Q: What does r²SCAN give for an O atom (bonded to 1 In and 2 Ga; to 1 In, 2 Ga and 1 Zn without the defect; 2.72 Å from the defect) at an O vacancy holding one H (charge -1; as H on metal; the missing O was bonded to 1 In, 1 Ga and 1 Zn; nearest metals Zn at 2.0 Å, In at 2.1 Å, Ga at 2.2 Å, Ga at 2.6 Å and Ga at 2.9 Å) in amorphous InGaZnO₄ (remark: such values missed their lab check; a learned potential made the glass; it may ionize in a larger cell; metals trap two of the electrons, and in HSE06 such forms are almost never as stable as charge +1)?
A: The C_Q (e²qQ/h) of ¹⁷O is 4.75 MHz and the EFG tensor asymmetry is 0.57.